Simulation summary

YZnSn2 in P4/nmm, r2SCAN structure | r2SCAN meta-GGA | average Fermi velocity: 8.54 ×10⁵ m/s